Computed values

Nb4W2Si3Ge in No. 74; r2SCAN; volume 15.5 Å³ per atom
Pd7LiCu4 in No. 25; PBEsol; calculated band gap 0.00 eV